At the r2SCAN-D4//ωB97X-D3(BJ) level, the gas-phase reaction Hf(N(CH3)2)4 + cyclo[CH2SiH2CH2SiH2] → Hf(CH2SiH2CH2SiH2N(CH3)2)(N(CH3)2)3 (second reactant: a molecular model of a carbosilane ring of two Si; surface modeled: a low-k organosilicate) (remark: not checked against measurements; the new group bends back onto the metal, which a surface may not allow) shows a ΔH_rxn at 298 K of -75.1 kJ mol⁻¹. According to r2SCAN-D4//PBE0-D3(BJ), the gas-phase reaction SiI3OCH(CH3)2 → SiI2OCH(CH3)2 + I (remark: not checked against measurements) has an enthalpy of reaction at 298 K of 274.7 kJ mol⁻¹. According to PBE0-D3(BJ)//ωB97X-D3(BJ), the gas-phase reaction Ru(C2H5)Cp(CO) + SiF(OH)(OSiH3)2 → RuH(OSiF(OSiH3)2)(C2H5)Cp(CO) (second reactant: a molecular model of a silanol beside a fluoride; surface modeled: silica) (remark: not checked against measurements; a species has a lower, rearranged form) has a ΔH_rxn at 298 K of 22.0 kJ mol⁻¹. According to r2SCAN+rVV10//PBE0-D3(BJ), the gas-phase reaction Al(CH3O)I2 → AlI2 + CH3O (remark: not checked against measurements) has an enthalpy of reaction at 298 K of 426.5 kJ mol⁻¹. At the PBE0-D3(BJ) level, the gas-phase reaction Ge(OtBu)4 + H2S → Ge(OtBu)3(SH) + tBuOH (remark: not checked against measurements) shows an enthalpy of reaction at 298 K of -4.0 kJ mol⁻¹ and a reaction entropy change at 298 K, 1 bar of 54 J/(mol K). According to ωB97M(2)//PBE0-D3(BJ), the gas-phase reaction Te(OEt)2 → Te(OH)(OEt) + C2H4 (remark: not checked against measurements) has an enthalpy of reaction at 298 K of 66.2 kJ mol⁻¹. According to PBE0-D3(BJ), the gas-phase reaction AsH2(iPr) → AsH3 + propene (remark: not checked against measurements) has an enthalpy of reaction at 298 K of 98.8 kJ mol⁻¹ and a reaction entropy change at 298 K, 1 bar of 151 J/(mol K). According to r2SCAN-D4//ωB97X-D3(BJ), the gas-phase oxidative addition Ir(MeCp) + CH4 → IrH(MeCp)(CH3) (remark: the same calculation in ωB97M-V missed its lab check on transition metals' reaction enthalpies; strong spin-orbit coupling is left out) has a ΔH_rxn at 298 K of -218.4 kJ mol⁻¹. At the r2SCAN-D4//ωB97X-D3(BJ) level, the gas-phase reaction WF6 + Si(NH2)4 → W(NH2)F5 + SiF(NH2)3 (second reactant: a molecular model of an amino group; surface modeled: silicon nitride) (remark: not checked against measurements) shows a ΔH_rxn at 298 K of -42.8 kJ mol⁻¹. At the PBE0-D3(BJ) level, the gas-phase reaction AlH(CH3)Br → Al(CH3)Br + H (remark: not checked against measurements) shows an enthalpy of reaction at 298 K of 328.4 kJ mol⁻¹ and a ΔS at 298 K and 1 bar of 110 J/(mol K). According to ωB97M-V//PBE0-D3(BJ), the gas-phase reaction HfCp(OtBu)3 → HfCp(OH)(OtBu)2 + Me2C=CH2 (remark: not checked against measurements) has an enthalpy of reaction at 298 K of 74.4 kJ mol⁻¹, a reaction Gibbs free energy at 298 K and 1 bar of 19 kJ mol⁻¹, a reaction Gibbs free energy at 500 K and 1 bar of -22 kJ mol⁻¹ and a reaction Gibbs free energy at 700 K and 1 bar of -63 kJ mol⁻¹. According to r2SCAN-D4//PBE0-D3(BJ), the gas-phase reaction LiEt → LiH + C2H4 (remark: not checked against measurements) has an enthalpy of reaction at 298 K of 86.4 kJ mol⁻¹. According to ωB97M-V//ωB97X-D3(BJ), the vapor-phase conversion of MoBr4 and AlH(CH3)2 into MoHBr3 and Al(CH3)2Br by exchange of ligands (remark: not checked against measurements) has a ΔH_rxn at 298 K of -61.4 kJ mol⁻¹, a Gibbs free energy change for the reaction at 100 °C and 1 bar of -68.9 kJ mol⁻¹, a Gibbs free energy change for the reaction at 200 °C and 1 bar of -71.5 kJ mol⁻¹, a Gibbs free energy change for the reaction at 300 °C and 1 bar of -74.3 kJ mol⁻¹ and a Gibbs free energy change for the reaction at 400 °C and 1 bar of -77.1 kJ mol⁻¹. According to PBE0-D3(BJ)//ωB97X-D3(BJ), the gas-phase ligand exchange Ti(CH3CH(CH3)O)4 + AlH3 → TiH(CH3CH(CH3)O)3 + AlH2(CH3CH(CH3)O) (remark: not checked against measurements) has a ΔH_rxn at 298 K of 14.9 kJ mol⁻¹. According to PBE0-D3(BJ)//ωB97X-D3(BJ), the gas-phase protolysis Rh(C2H4)2Cp + HI → Rh(C2H4)2I + CpH (remark: the same calculation in ωB97M-V missed its lab check on transition metals' reaction enthalpies) has a ΔH_rxn at 298 K of 61.6 kJ mol⁻¹. At the PBE0-D3(BJ)//ωB97X-D3(BJ) level, the gas-phase ligand exchange Al(CH3CH(CH3)O)(CH3)2 + SiH2Cl2 → Al(CH3CH(CH3)O)(CH3)Cl + SiH2ClCH3 (remark: not checked against measurements) shows a ΔH_rxn at 298 K of -80.7 kJ mol⁻¹. At the r2SCAN+rVV10//PBE0-D3(BJ) level, the gas-phase reaction Al(CH3O)(CH3)2 → AlH(CH3)2 + HCHO (remark: the same calculation in ωB97M-V missed its lab check) shows an enthalpy of reaction at 298 K of 236.9 kJ mol⁻¹. At the CCSD(T)//ωB97X-D3(BJ) level, the gas-phase ligand exchange ZrF4 + Al(CH3)2Cl → ZrClF3 + Al(CH3)2F (remark: not checked against measurements) shows a ΔH_rxn at 298 K of -3.6 kJ mol⁻¹. According to CCSD(T)//PBE0-D3(BJ), the gas-phase reaction CH3CH(CH3)NCHCHO → CH3C(CH3)NCHCHO + H (remark: not checked against measurements) has an enthalpy of reaction at 298 K of 336.2 kJ mol⁻¹. At the r2SCAN-D4//ωB97X-D3(BJ) level, gas-phase HI activation by PtCl2(CO)2 through oxidative addition to yield PtHCl2I(CO)2 (remark: the same calculation in ωB97M-V missed its lab check on transition metals' reaction enthalpies) shows a ΔH_rxn at 298 K of 80.1 kJ mol⁻¹. According to r2SCAN-D4//ωB97X-D3(BJ), the vapor-phase conversion of SiH(CH3)3 and Zn(C2H5)2 into Si(CH2CH3)(CH3)3 and ZnH(C2H5) by exchange of ligands (remark: not checked against measurements) has a ΔH_rxn at 298 K of -26.6 kJ mol⁻¹. According to PBE0-D3(BJ), the gas-phase reaction SiMe2Cl2 + HF → SiMeFCl2 + CH4 has an enthalpy of reaction at 298 K of -124.7 kJ mol⁻¹ and a reaction entropy change at 298 K, 1 bar of 1 J/(mol K). At the CCSD(T)//PBE0-D3(BJ) level, the gas-phase reaction Sn(OMe)4 + H2S → Sn(OMe)3(SH) + MeOH (remark: not checked against measurements) shows an enthalpy of reaction at 298 K of -37.3 kJ mol⁻¹. At the PW6B95-D3(BJ)//ωB97X-D3(BJ) level, the vapor-phase conversion of SiCl(CH3)3 and BH3 into SiHCl(CH3)2 and BH2CH3 by exchange of ligands (remark: not checked against measurements) shows a ΔH_rxn at 298 K of -6.6 kJ mol⁻¹.